PBEsol predicts that SrPbTi2O6 (I-42m, no. 121) (biaxial ε∥ = +0.5%, (001) plane) (remark: doubtful) has a hole effective mass (harmonic mean over directions) of 1.069 m_e.

optB88-vdW predicts that InGa3Se4 (Cm) (-1.6% biaxial strain in the (100) plane) has an electron band mass of 0.12 m_e.

PBE gives NaLi2CuTiSe4 (P-42m) (-3% biaxial strain in the (001) plane, other dimensions held) (remark: doubtful) a hole effective mass (harmonic mean over directions) of 1.463 m_e.

MACE-MPA-0 (machine-learned potential) gives Li6BiAs (P4/mmm, no. 123) a bulk modulus K of 30 GPa.

PBEsol predicts that silica (SiO2) (I4_1/amd, no. 141) (biaxial ε∥ = +4.5%, (100) plane) has a static εr of 12.1. Measurements on unstrained SiO2 (amorphous, quartz glass) find a static permittivity of 3.8.

r²SCAN+rVV10 gives Ta3Nb3Pb2 (R32, no. 155) (remark: doubtful: it includes the strain energy of another functional's geometry) a ΔEf of 0.12 eV atom⁻¹.

r2SCAN gives 4H-silicon carbide (P6_3mc, no. 186) ([0001] axis strained uniaxially by +2%) an electron band mass of 0.34 m_e. When unstrained SiC (4H, P63mc) is measured, the electron mass is 0.36 m_e (300 K).

PBE predicts that CoRh2CuAl8 (Cmmm, no. 65) (biaxial ε∥ = -3%, (100) plane) (remark: doubtful) has a ΔE vs. the undeformed cell of 21.75 meV/atom.

r2SCAN gives tin carbide (SnC) (P6_3mc, no. 186) a unit cell dimension a of 3.569 angstrom, a length of lattice vector c of 11.67 angstrom, a D_calc of 6.746 g cm⁻³ and a nearest-neighbor distance averaged over all atoms of 2.185 angstrom.

PBEsol gives Sr2ZnTeO6 (C2/m, no. 12) a volume per atom of 12.6 A^3/atom.

PBE+rVV10L gives Zr3N (R-3c, no. 167) (biaxial ε∥ = -1.5%, (0001) plane) a N(EF) of 0.843 states/eV per atom.

PBEsol gives Hg6SeTe5 (P3m1, no. 156) a volume per atom of 33.6 A^3/atom.